Crystal; System; Theory; Remark; Energy of the initial state relative to the neutral dangling bond alone, H2 in the gas and an electron at the conduction edge of Si [eV]; Energy of the transition state relative to the neutral dangling bond alone, H2 in the gas and an electron at the conduction edge of Si [eV]; Energy of the final state relative to the neutral dangling bond alone, H2 in the gas and an electron at the conduction edge of Si [eV]
(001) silicon with a Si2N2O overlayer; Si dangling bond (backed by three Si, a centre of the Pb family) near the interface, 0.8 Å into the Si from interface 1, total charge -1, reaction: Si-H + H in a bond of the channel → bare Si + H2; HISS; "one path at one site in one model; the bonds that change differ from those named; the same calculation in HSE06 missed its lab check"; 0.06; 1.31; 0.88